DFT results

r2SCAN+U predicts that honeycomb layered Co2Na3SbO6 has an average volume per atom of 11 Å^3/atom.
r2SCAN+U and HSE06 gives YFeF6 (Fm-3m) a strongest IR peak position of 477 1/cm, an IR intensity of the most intense mode of 2482 km/mol, a total intensity of the IR-active modes of 3315 km/mol and a highest LO frequency of the IR-active modes of 631 1/cm.
r2SCAN with spin–orbit coupling predicts that SrYAgSeS2 (Cmcm) has a Seebeck coefficient S of the undoped material at 900 K of -183 μV/K.
r2SCAN+rVV10 predicts that CaSr2Se3 (Immm) (temp. 600 K) has a κ_L along a of 4.3 W/m·K, a phonon thermal conductivity along b of 4.5 W/m·K and a c-axis lattice thermal conductivity of 4.0 W/m·K.
r2SCAN with spin–orbit coupling predicts that p-type carriers in HgCu2SiSe3S (Cm) (remark: The undoped crystal's own electrons and holes change the coefficient by 10 μV/K or more up to 10¹⁹ per cm³ at 600 K and up to 10²⁰ at 900 K, and the second set's often at heavier doping and lower temperature too. Those values, of which some even have their sign reversed, hang on the gap, and on giving electrons and holes the same relaxation time. r2SCAN usually makes a gap too narrow. HSE06 gives these bands a gap of 1.05 eV) has a highest power factor normalised by the relaxation time at 300 K of 18 ×10¹⁰ W/(m K² s), a highest power factor normalised by the relaxation time at 600 K of 54 ×10¹⁰ W/(m K² s) and a highest power factor normalised by the relaxation time at 900 K of 76 ×10¹⁰ W/(m K² s).
r2SCAN+rVV10 gives HoO2H2Cl (P21/m) a closest O–H contact distance of 0.97 Å, a closest Ho–O contact distance of 2.30 Å and a closest H–Cl contact distance of 2.45 Å.
r2SCAN predicts that La4Pb3 (I-43d) has a pressure shift rate of the highest-frequency vibrational mode of 3.3 cm-1/GPa, a mode Grüneisen parameter of the highest-frequency phonon of 1.30, a min. Grüneisen γ (modes ≥ 50 cm-1) of 0.5 and an elastic bulk modulus of 46 GPa.
r2SCAN gives 15R-ZnS (R3m) a mean α_L (1000 K) of 8.3 ppm/°C and a mean α_L (1300 K) of 8.4 ppm/°C.